{"formula": "hydroxylated α-cristobalite SiO2(101) (single silanols, 4.9 OH/nm²)", "case": "band of the C-H stretch of CH bonded to two C and Zr (5 modes per cell) at the reacting site after the step O-SiMe3* + ZrCp(NMe2)3 → O-Zr(C5H5)(NMe2)2* + SiMe3(NMe2) (earlier: SiMe3(NMe2) binds at O-H and loses NMe2 as HNMe2), 1.6 nm² cell", "xc": "r²SCAN+rVV10", "remark": "such values missed their lab check in r2SCAN+rVV10; the product may have lower forms", "harmonic wavenumber of the band's lowest mode [cm-1]": 3200, "harmonic wavenumber of the band's highest mode [cm-1]": 3231}